Calculated properties

Crystal & Symmetry & Case & Theory & Result \\
\hline
Fe1 Pt1 Sc4 & P4/mmm & - & BEEF-vdW & near-Fermi-level density of states (DOS, window half-width ≈ 0.2 eV) 1.019 states/eV per atom \\
2H-molybdenum ditelluride & P63/mmc & shear strain of +4.5% between the [1-100] and [0001] directions & r2SCAN+rVV10 & strain energy 2.802 meV/atom; τ 0.715 GPa \\
S1 Ta1 Te3 Zr1 & P3m1 & (0001) in-plane biaxial strain of +3%, no out-of-plane cell relaxation & r2SCAN+D3(BJ) & computed energy gap 0.00 eV \\
silicon & I4/mmm & - & HSE12s & near-Fermi-level density of states (DOS, window half-width ≈ 0.2 eV) 0.357 states/eV per atom \\